At the vdW-DF2 level, the (110) surface of BeTlCl3 [C2/m] (20.4 Å film) shows a theoretical electronic band gap of 4.11 eV.

At the DFT-HSE06 level, AlAgNaBS₄ [No. 5] shows a theoretical electronic band gap of 3.50 eV.